ωB97X-D3(BJ) predicts that gaseous CF2Cl⁻ (singlet, anion of: chlorodifluoromethyl radical) has a stockholder (Hirshfeld) charge on C of -0.15 e, a Hirshfeld (stockholder) charge of each F atom of -0.17 e and a stockholder (Hirshfeld) charge on Cl of -0.50 e.

ωB97X-D3(BJ) predicts that gaseous CF2BrI⁺ (doublet, cation of: bromodifluoroiodomethane) has a stockholder (Hirshfeld) charge on C of 0.17 e, a Hirshfeld (stockholder) charge of each F atom of 0.00 e, a stockholder (Hirshfeld) charge on Br of 0.28 e, a stockholder (Hirshfeld) charge on I of 0.54 e, a Hirshfeld atomic spin population of carbon of 0.02 and a Hirshfeld N_α − N_β for each F atom of 0.00.

ωB97X-D3(BJ) gives gaseous CFCl⁺ (doublet, cation of: chlorofluoromethylene) a stockholder (Hirshfeld) charge on C of 0.39 e, a stockholder (Hirshfeld) charge on F of 0.16 e, a stockholder (Hirshfeld) charge on Cl of 0.45 e, a Hirshfeld atomic spin population of carbon of 0.68, a Hirshfeld atomic spin population of fluorine of 0.13 and a Hirshfeld atomic spin population of chlorine of 0.20.

ωB97X-D3(BJ) gives gaseous CHCl2Br⁻ (doublet, in loosely held pieces, anion of: bromodichloromethane) a stockholder (Hirshfeld) charge on C of -0.10 e, a stockholder (Hirshfeld) charge on H of 0.04 e, a Hirshfeld (stockholder) charge of each Cl atom of -0.06 e, a stockholder (Hirshfeld) charge on Br of -0.82 e, a Hirshfeld atomic spin population of carbon of 0.66 and a Hirshfeld atomic spin population of hydrogen of 0.04.

ωB97X-D3(BJ) predicts that gaseous CH3⁺ (singlet, cation of: methyl radical) has a stockholder (Hirshfeld) charge on C of 0.47 e and a Hirshfeld (stockholder) charge of each H atom of 0.18 e.

ωB97X-D3(BJ) gives gaseous CH2FCl⁻ (doublet, in loosely held pieces, anion of: chlorofluoromethane) a stockholder (Hirshfeld) charge on C of -0.07 e, a Hirshfeld (stockholder) charge of each H atom of 0.03 e, a stockholder (Hirshfeld) charge on F of -0.13 e, a stockholder (Hirshfeld) charge on Cl of -0.86 e, a Hirshfeld atomic spin population of carbon of 0.77 and a Hirshfeld N_α − N_β for each H atom of 0.05.

ωB97X-D3(BJ) gives gaseous CFBr2 (name: dibromofluoromethyl radical) a stockholder (Hirshfeld) charge on C of 0.01 e, a stockholder (Hirshfeld) charge on F of -0.06 e, a Hirshfeld (stockholder) charge of each Br atom of 0.02 e, a Hirshfeld atomic spin population of carbon of 0.62, a Hirshfeld atomic spin population of fluorine of 0.10 and a Hirshfeld N_α − N_β for each Br atom of 0.14.

ωB97X-D3(BJ) gives gaseous CF3Cl⁻ (doublet, much stretched, anion of: chlorotrifluoromethane) a stockholder (Hirshfeld) charge on C of 0.08 e, a Hirshfeld (stockholder) charge of each F atom of -0.14 e, a stockholder (Hirshfeld) charge on Cl of -0.67 e, a Hirshfeld atomic spin population of carbon of 0.53, a Hirshfeld N_α − N_β for each F atom of 0.06 and a Hirshfeld atomic spin population of chlorine of 0.27.

ωB97X-D3(BJ) gives gaseous CBrI⁺ (doublet, cation of: bromoiodomethylene) a stockholder (Hirshfeld) charge on C of 0.05 e, a stockholder (Hirshfeld) charge on Br of 0.42 e, a stockholder (Hirshfeld) charge on I of 0.53 e, a Hirshfeld atomic spin population of carbon of 0.61, a Hirshfeld atomic spin population of bromine of 0.19 and a Hirshfeld atomic spin population of iodine of 0.20.

ωB97X-D3(BJ) gives gaseous CH2Cl⁻ (singlet, anion of: chloromethyl radical) a stockholder (Hirshfeld) charge on C of -0.53 e, a Hirshfeld (stockholder) charge of each H atom of -0.05 e and a stockholder (Hirshfeld) charge on Cl of -0.38 e.

ωB97X-D3(BJ) gives gaseous CCl4⁺ (doublet, in loosely held pieces, cation of: carbon tetrachloride) a stockholder (Hirshfeld) charge on C of 0.14 e, a least positive Hirshfeld charge at a single Cl center of 0.05 e, a highest q_Hirshfeld among the Cl atoms of 0.27 e, a Hirshfeld atomic spin population of carbon of 0.00, a minimum stockholder (Hirshfeld) spin population at an individual Cl atom of 0.00 and a max. Hirshfeld spin on any one Cl atom of 1.

ωB97X-D3(BJ) gives gaseous CHFClBr⁺ (doublet, cation of: bromochlorofluoromethane) a stockholder (Hirshfeld) charge on C of 0.14 e, a stockholder (Hirshfeld) charge on H of 0.12 e, a stockholder (Hirshfeld) charge on F of 0.01 e, a stockholder (Hirshfeld) charge on Cl of 0.27 e, a stockholder (Hirshfeld) charge on Br of 0.45 e and a Hirshfeld atomic spin population of carbon of 0.01.

ωB97X-D3(BJ) gives gaseous CH3I⁻ (doublet, in loosely held pieces, anion of: iodomethane) a stockholder (Hirshfeld) charge on C of -0.17 e, a Hirshfeld (stockholder) charge of each H atom of 0.03 e, a stockholder (Hirshfeld) charge on I of -0.91 e, a Hirshfeld atomic spin population of carbon of 0.84, a Hirshfeld N_α − N_β for each H atom of 0.05 and a Hirshfeld atomic spin population of iodine of 0.00.

ωB97X-D3(BJ) predicts that gaseous CF2Br (name: bromodifluoromethyl radical) has a stockholder (Hirshfeld) charge on C of 0.11 e, a Hirshfeld (stockholder) charge of each F atom of -0.06 e, a stockholder (Hirshfeld) charge on Br of 0.01 e, a Hirshfeld atomic spin population of carbon of 0.63, a Hirshfeld N_α − N_β for each F atom of 0.10 and a Hirshfeld atomic spin population of bromine of 0.16.